{"formula": "amorphous Ga-Zn oxide (Ga:Zn = 2:1)", "case": "Ga atom (with a share of the trapped electrons; neighbours O at 1.83, 1.86 and 1.91 Å; nearest metal Ga at 2.63 Å; 1.59 Å from the defect) at an O vacancy (charge 0; the missing O was bonded to 3 Ga; nearest metals Ga at 1.4 Å, Ga at 1.6 Å, Ga at 2.0 Å, Zn at 3.4 Å and Ga at 3.5 Å)", "xc": "HSE06 on r2SCAN geometries", "remark": "such values missed their lab check; a learned potential made the glass", "⁷¹Ga quadrupole coupling C_Q (eQV_zz/h) [MHz]": 14.8, "quadrupole asymmetry parameter η": 0.35}
{"formula": "a-ZnSnO3", "case": "reaction Zn-O + H2 → Zn-H + H-O of one molecule with one Zn-O bond, for one 1.99 Å bond chosen as representative, with 4 O around the Zn under attack and 4 Zn around the leaving O, at 90°, 109° and 113° to the bond", "xc": "r2SCAN+rVV10", "remark": "not checked against measurements; a learned potential made the glass; the search is unsure in glasses with a metal", "ΔE(free molecule + empty glass → pre-reaction complex) [eV]": 1.15}
{"formula": "rhombohedral AlLaO3", "sg": "R-3c", "case": "pair made of O-site F and the H interstitial, charge 0, atom: F with 1 Al at 1.85 Å, 1 O at 2.34 Å and 3 La at 2.35 to 3.13 Å, part of the defect", "xc": "r²SCAN", "QTAIM atomic charge of F in the ground state [e]": -0.88}
{"formula": "amorphous In-Ga oxide (In:Ga = 2:1)", "case": "O atom (bonded to 3 In and 1 Ga; 2.71 Å from the defect) at interstitial H (charge -1; as H on metal; nearest metals Ga at 1.7 Å, In at 2.2 Å, In at 2.8 Å, Ga at 2.9 Å and Ga at 3.1 Å)", "xc": "LAK on r2SCAN geometries", "remark": "such values missed their lab check; a learned potential made the glass; the structure isn't a minimum in HSE06; usually not the lowest form at this charge", "nuclear quadrupole coupling constant C_Q of ¹⁷O [MHz]": -3.01}
{"formula": "amorphous In-Ga-Zn-O (In:Ga:Zn = 2:1:1)", "case": "O atom (of those within 4 Å) whose 1s level changes most at an O vacancy (charge 0)", "xc": "r2SCAN with a full core hole", "remark": "such values missed their lab check; a learned potential made the glass; some sites may ionize in a larger cell; some sites include a lasting rearrangement of the glass", "mean change in the oxygen K-edge X-ray absorption onset energy of the same atom on introducing the defect (3 sites coordinated to 3 In and 1 Zn) [eV]": -0.04, "O K-edge XAS onset shift versus the same atom in the defect-free cell, averaged over 3 sites with 4 In neighbours [eV]": -0.16, "ΔE_onset(O K-edge), defect minus pristine at the same atom, mean of 3 sites bonded to 1 In, 1 Ga and 2 Zn [eV]": -0.21, "O K-edge absorption centroid shift relative to the same atom without the defect, averaged over 33 sites [eV]": -0.03, "O K-edge XANES centroid shift vs. the same atom without the defect (min of 33 sites) [eV]": -0.53, "defect-induced shift of the O K-edge XAS centroid for the same atom (highest of 33 sites) [eV]": 0.53}
{"formula": "SiH2Cl2 adsorbed on Si-terminated C54-TiSi2(111) precovered with 3.9 (Cp) per nm²", "case": "supercell area of 1.82 nm²", "xc": "r2SCAN+rVV10//rev-vdW-DF2", "remark": "the same calculation in rev-vdW-DF2 missed its lab check on clean surfaces; the layer has a lower arrangement that the search missed", "adsorption energy ΔE_ads (exothermic negative) [eV]": -0.37}
{"formula": "WC", "sg": "P-6m2", "case": "WC-type structure, under a constant hydrostatic pressure of 4 GPa, in tension along [2-1-10], other stresses relaxed, stress and strain counted from the hydrostatic state", "xc": "PBEsol", "true stress at 26.2% elongation [GPa]": 66.2, "true stress at 27.5% elongation [GPa]": 64.6}
{"formula": "zircon (ZrSiO4)", "case": "O-site N, net spin moment: 1 μB for charge +2, 0 μB for charge +1, metastable defect configuration for charge +1", "xc": "r²SCAN", "remark": "one charge is never the lowest (negative U); the same atoms are lower as another defect; from an extrapolated curve; such values missed their lab check", "Franck–Condon relaxation energy in charge state +2 after a vertical transition from charge state +1 [eV]": 1.07, "electron–phonon coupling strength (Huang–Rhys factor) in charge state +2, from the geometry of charge state +1": 19}
{"formula": "W", "sg": "Im-3m", "case": "S randomly substituted for W, concentration of 12.0 per 100 host sites", "xc": "r2SCAN on PBEsol geometries", "remark": "not fully relaxed", "approximate relative contribution of tungsten to the PDOS at E_F [%]": 97, "approximate relative contribution of sulfur to the PDOS at E_F [%]": 3}
{"formula": "a-MgAl2O4", "case": "reaction Al-O + HF → Al-F + H-O of one molecule with one Al-O bond, for one 1.76 Å Al–O bond chosen for a low-energy transition state, attacked Al bonded to 4 O, leaving O bonded to 2 Al and 1 Mg at 109° and 151° to that bond", "xc": "rev-vdW-DF2 on r2SCAN+rVV10 geometries", "remark": "barely checked against measurements; a learned potential made the glass; other bonds change too; probably about 0.2 eV too low, to judge by coupled cluster on molecules; the search is unsure in glasses with a metal; includes the molecule's move from another atom, where it may react more easily; the attacked bond doesn't fully break; a higher saddle may lie on the way", "ΔE‡ relative to the molecule's lowest minimum beside the bond [eV]": 0.13}
{"formula": "AlN", "case": "Al-site Co, charge +1, spin 5/2, about C3v symmetry, nucleus: Al with 4 N at 1.88 to 1.94 Å, 3.1 Å from the atom with the most spin, mean of 3 alike", "xc": "r2SCAN on HSE06 geometries", "remark": "the isotropic part lacks core polarization", "isotropic ²⁷Al HFCC [MHz]": 1.39, "²⁷Al anisotropic hyperfine constant b (A∥ = a + 2b) [MHz]": 0.92}
{"formula": "Hf-site Ga near the a-HfO2/a-InGaZn4O7 interface", "case": "a-HfO2 side, 6.0 Å from interface 2, site with 6 O nearest neighbors", "xc": "HSE06", "remark": "one site in one model; a metastable level; a charge may be bound only by the small cell; this method missed its lab check", "thermodynamic transition level ε(0/-1) relative to the valence band maximum of amorphous InGaZn4O7 [eV]": 1.31, "(0/-1) charge transition level below the CBM of amorphous InGaZn4O7 [eV]": 1.16, "thermodynamic transition level ε(0/-1) relative to the valence band maximum of amorphous HfO2 [eV]": 1.16, "(0/-1) charge transition level below the CBM of amorphous HfO2 [eV]": 4.39}